Calculated properties

We ran r2SCAN meta-GGA on an O atom (bonded to 3 In at 2.02 to 2.21 Å) in amorphous InGaZnO4 (sample 4, generated by quenching, no defect introduced) (remark: such values missed their lab check; a learned potential made the glass) and found that its electric quadrupole coupling constant C_Q of the O-17 nucleus is 5.36 MHz and its EFG tensor asymmetry is 0.76.